First-principles data

GGA-PBE predicts that molybdenum mononitride (#194) (at p = 4 GPa) has a ΔV/V of -1.113 %.

GGA-PBE predicts that Mg2Bi (#187) has a V/N of 26.5 Å^3/atom.